DFT results

According to r2SCAN meta-GGA, FrRb4H5 [Immm] has a volume of 29 Å³/atom.
According to DFT (PBEsol), Y4NiPd3Si2 [Cm] has a volume of 19 Å³/atom.
At the r2SCAN meta-GGA level, Ta3Nb2Mo [Cmmm] shows a volume of 18 Å³/atom.
According to AM05, BaSr2SnO [P4/mmm] has a volume of 29 Å³/atom.
At the MACE-MPA-0 (machine-learned potential) level, BaBi2As [C2/m] shows a volume of 36 Å³/atom.
According to r2SCAN meta-GGA, RuRh3Co2 [P3m1] has a volume of 13 Å³/atom.
At the Stillinger-Weber (force field) level, Zn4SSeTe2 [P-4m2] shows a volume of 25 Å³/atom.
At the BEEF-vdW level, MgNiPd3Ag4 [Imm2] shows a volume of 17 Å³/atom.